Computed values

At the PBEsol level, Pd5ZnI (P4/mmm) shows a formation energy of -0.16 eV/atom.
According to HSE06, Ba3AlO3NHF (Cmce) has a computed least direct gap of 4.83 eV.
According to r2SCAN, the (001) surface of LiIr3Ge2 (Pnma) has a work function of 4.10 eV.
At the r2SCAN level, MnIr2Cu (P4/nmm) shows a volume of 13.2 Å³/atom.